Crystal; Symmetry; Case; Method; Result
tetragonal Ge1 Hf1 O8 Si1 Zr1; I-4, no. 82; +1.12% shear, axes [110] and [001]; PET-OMAD-S (machine-learned potential); "energy relative to the unstrained cell 0.303 meV/atom; shear stress 0.863 GPa"
GeP2Te4; I-4m2; -; GGA-PBEsol; density of states within about 0.2 eV of the Fermi level 0.440 states/eV per atom
hexagonal La5Sb3 (lanthanum antimonide); P63/mcm, no. 193; using the La5Pb3 cell parameters; r2SCAN meta-GGA; "mean distance to the nearest neighbour 3.313 Å; mean distance from the Sb site to its 11 nearest neighbours 3.615 Å"
tetragonal strontium titanate (SrTiO3); P4mm, no. 99; -; revPBE; hole mass (harmonic mean over directions) 1.279 m_e